* D022 TaNi₃: GGA-PBEsol density of states N(E) averaged over approximately E_F ± 0.2 eV 0.374 states/eV per atom, average v_F 4.372 10⁵ m/s, isotropic shear modulus μ (Hill approximation) 104.8 GPa, VRH Young's modulus 275.5 GPa, C11 335.1 GPa, C12 220.0 GPa